Calculated properties

| formula | space group | functional | remark | ΔE_mix vs. P-6m2 SrLiSn and P-6m2 SrAuSn [meV/atom] |
|---|---|---|---|---|
| Sr3Li2AuSn3 | R32 | r²SCAN+SOC | doubtful: the cell and its end members may not have kept one structure | 12.65 |